hafnon (hafnium silicate), argon in an interstitial position (Arᵢ) by DD-RSH-CAM (remark: the carriers may be the host's own; a lower state may be missing; the guest may have taken a host atom's site; this method missed its lab check) -> (2+/0) defect level above the top of the valence band 2.80 eV, (2+/0) defect level below the bottom of the conduction band 6.09 eV
added indium atom in amorphous SiOₓ at x = 1.75, mean over cells' lowest sites by DFT-r2SCAN (remark: not checked against measurements; the glass is a bond-switching model; a charge between them is left out, as it didn't stay on the guest) -> (3+/1+) defect level above the top of the valence band 0.06 eV
ordered AlSb₀.₅As₀.₅ (P4̄m2), sulfur substitutional on antimony (S_Sb), an ordered alloy by r2SCAN+rVV10 with HSE06 band edges + a hydrogenic model with r2SCAN's band mass (remark: spin-orbit coupling matters here, and is left out; this method missed its lab check) -> (1+/0) defect level above the top of the valence band 1.31 eV, (1+/0) defect level below the bottom of the conduction band 0.02 eV
gallium nitride, manganese-boron pair (Mn_Ga–B_Ga), in its lowest form at each charge by DD-r2SCAN (remark: not checked against measurements) -> (0/1-) defect level above the top of the valence band 1.88 eV, dε(0/-1)/dP, referenced to the VBM 19 meV/GPa, pressure coefficient of the (0/-1) transition level relative to the conduction band, as depth below the CBM 18 meV/GPa
α-tin monoxide, ruthenium in an interstitial position (Ruᵢ) by DD-RSH-CAM (remark: an unsure finite-size correction; a lower state may be missing; less sure for a partly filled d or f shell; a charge may not be stable; the host's gap may be too wide; this method missed its lab check) -> (2+/1+) defect level above the top of the valence band 0.34 eV, (1+/0) defect level above the top of the valence band 0.53 eV
C (Fd-3m), N on C's site, net spin 0 μB at charge +1 and 1 μB at charge 0 by HISS (remark: this method missed its lab check) -> (1+/0) defect level above the top of the valence band 3.75 eV, (1+/0) defect level below the bottom of the conduction band 2.27 eV [measured: C (diamond, Fd-3m): defect level below the conduction band 1.7 eV (for N, donor, deep level), defect level below the conduction band 1.7 eV (for N, donor)]
aluminum nitride, native nitrogen interstitial (Nᵢ), net spin 2 μB at charge +1 and 1 μB at charge 0 by DFT-r2SCAN (remark: this method missed its lab check) -> (1+/0) defect level above the top of the valence band 1.70 eV, (1+/0) defect level below the bottom of the conduction band 3.20 eV
cadmium telluride, tellurium monovacancy (V_Te), in its lowest form at each charge by DFT-r2SCAN (remark: not checked against measurements) -> (2+/0) defect level above the top of the valence band 0.78 eV, dε(+2/0)/dP, referenced to the VBM -194 meV/GPa, pressure coefficient of the (+2/0) transition level relative to the conduction band, as depth below the CBM 274 meV/GPa
C_Te substitution with a neighbouring V_Te on the far side of free-standing 1L 2H-MoTe₂ by rev-vdW-DF2 (remark: such values missed their lab check) -> (1-/2-) defect level above the top of the valence band 1.77 eV, (1-/2-) defect level below the bottom of the conduction band -0.66 eV, CTL (-1/-2) w.r.t. vacuum -3.31 eV
ordered Ga₀.₈₇₅Al₀.₁₂₅As (F4̄3m), manganese substitutional on aluminum (Mn_Al), an ordered alloy by DFT-HSE06 (remark: spin-orbit coupling matters here, and is left out; may be too deep; less sure for a partly filled d or f shell; this method missed its lab check) -> (0/1-) defect level above the top of the valence band 0.27 eV, (0/1-) defect level below the bottom of the conduction band 1.22 eV
silicon, carbon-antimony pair (Cᵢ–Sb_Si), in its lowest form at each charge by DFT-HSE06 -> (1+/0) defect level above the top of the valence band 0.65 eV, dε(+1/0)/dP, referenced to the VBM -12 meV/GPa, pressure coefficient of the (+1/0) transition level relative to the conduction band, as depth below the CBM -6 meV/GPa
rhombohedral LaAlO3 (R-3c), Ca on La's site next to Mg on Al's site, in its lowest form at each charge by DD-r2SCAN (remark: the pair may not be bound; not checked against measurements) -> (0/2-) defect level above the top of the valence band 1.02 eV
LiNbO3-type lithium tantalate, scandium substitutional on lithium (Sc_Li) by DD-RSH-CAM (remark: less sure for a partly filled d or f shell) -> (2+/1+) defect level above the top of the valence band 5.94 eV, (2+/1+) defect level below the bottom of the conduction band 0.60 eV
α-beryllium oxide, bismuth substitutional on beryllium (Bi_Be) by DFT-HSE06 (remark: spin-orbit coupling matters here, and is left out; the host's gap may be too narrow) -> (0/1-) defect level above the top of the valence band 6.72 eV, (0/1-) defect level below the bottom of the conduction band 2.85 eV
rhombohedral bismuth telluride (R3̄m), beryllium substitutional on bismuth (Be_Bi) by HSE06 + a hydrogenic model with r2SCAN's band mass (remark: spin-orbit coupling matters here, and is left out; this method missed its lab check) -> (0/1-) defect level above the top of the valence band 0.00 eV, (0/1-) defect level below the bottom of the conduction band 0.86 eV
cassiterite (tin dioxide), indium-indium pair (In_Sn–In_Sn), in its lowest form at each charge by DD-r2SCAN (remark: not checked against measurements) -> (0/1-) defect level above the top of the valence band 1.25 eV, dε(0/-1)/dP, referenced to the VBM -4 meV/GPa, pressure coefficient of the (0/-1) transition level relative to the conduction band, as depth below the CBM 58 meV/GPa